DFT results

(110) 3C-AlN surface, t_film = 4.6 Å by GGA-PBEsol -> ionization energy 5.2 eV; vs experiment: AlN (P63mc): ionisation energy 9.5 eV (air-exposed epitaxial film, unchanged after sputter and anneal, synchrotron ARUPS)
(100) β-ThNi2P2 surface, t_film = 6.1 Å by r²SCAN -> density of states within about 0.2 eV of the Fermi level 0.596 states/eV per atom
CdZn5S3Se3 (P3m1), neutral vacant Zn site (site 3 of 5), 36-atom cell, chemical potentials of the pure elements by GGA-PBEsol (remark: doubtful) -> defect formation energy 3.8 eV
C15 ScNi2, Ca-for-Sc substitution, 1 of 8 replaced by r²SCAN -> density of states within about 0.4 eV of the Fermi level 0.758 states/eV per atom
Mg3Cd (Pm-3m), (111) surface, 5.0 Å film by GGA-PBE (remark: doubtful: it includes the strain energy of another functional's geometry) -> surface energy 0.5 J/m2
Ni2Cu3 (Immm), (001) surface, 19.0 Å film by GGA-PBEsol -> density of states within about 0.2 eV of the Fermi level 1.047 states/eV per atom, largest spin moment on one atom 0.437 μB
(110) Ba2YNbO6 surface (Fm-3m), t_film = 6.0 Å by GGA-PBE -> ionization energy 5.0 eV
MgSnN2 (R3m), (11-20) surface, 5.1 Å film by GGA-PBE -> electron affinity 4.5 eV
ZrOS (P213), (001) surface, 5.7 Å film by SevenNet-0+D3(BJ) (machine-learned potential) -> surface energy 1.6 J/m2
(100) RuNiSi4 surface (C2/m), t_film = 12.5 Å by DFT-LDA -> density of states within about 0.2 eV of the Fermi level 0.380 states/eV per atom
Cs3Sr2PbCl9 (P-3m1) by GGA-PBEsol (remark: doubtful: the cell and its end members may not have kept one structure) -> energy of mixing from CsPbCl3 and CsSrCl3 in the Pm-3m structure 5.375 meV/atom
(11-20) ordered Cd0.5Zn0.5Te surface (P3m1), t_film = 6.6 Å by GGA-PBE -> ionization energy 5.5 eV
(010) alpha-LiBO2 surface, t_film = 8.7 Å by HSE06@PBE -> electron affinity 0.9 eV
EuCd2As2 (P-3m1) by GGA-PBE -> volume 26 Å³/atom
Ba2SbVO6 (Pm) by LDA+U -> density of states within about 0.4 eV of the Fermi level 0.110 states/eV per atom, spin polarisation near the Fermi level 58.84 %, largest spin moment on one atom 0.766 μB
NbMoN2 (P-6m2) by GGA-PBEsol -> volume 10 Å³/atom
W2SSe3 (P3m1), Mo substituting for W (next to 3 S and 3 Se), 1 in 8 by r2SCAN+D3(BJ) -> lattice constant a 3.264 Å, lattice constant c 12.90 Å, mean distance from the doped site to its 6 nearest neighbours 2.476 Å, change in volume per atom 0.071 %
Zn3Ga2O6 (R3m), N substituting for O (site 5 of 6), 16.7% N by GGA-PBE -> net spin moment of the cell 0.959 μB, largest spin moment on one atom 0.542 μB
Sb3InGa2Se6Te3, sheet by DFT-LDA (remark: doubtful) -> ionization energy 4.7 eV
PbIBr, sheet by DFT-LDA -> lattice constant a 4.360 Å, mean distance to the nearest neighbour 3.050 Å, height between the outermost atoms 3.866 Å, mean distance from I to its 3 nearest neighbours 3.176 Å, mean distance from Br to its 3 nearest neighbours 2.993 Å
ilmenite-type MgSnO3 (R-3), (11-20) surface, 7.9 Å film by PBE+D3 (remark: doubtful: it includes the strain energy of another functional's geometry) -> surface energy 1.9 J/m2
MnNi2Cl6 (C2/m), 2D sheet, 1L by rev-vdW-DF2 -> electron affinity 5.8 eV
BiSbSeTe2, Si substituting for Sb in a sheet, 1 in 4 by PET-OMat-S (machine-learned potential) -> substitution energy 0.9 eV
(11-20) MgBeO2 surface (P3m1), t_film = 10.5 Å by DFT-LDA -> electron affinity 2.1 eV